HSE06@PBE gives ordered Cd0.5Hg0.5Br2 (P-4m2) (+0.75% isotropic strain within the (001) plane) a calculated smallest direct gap of 2.766 eV.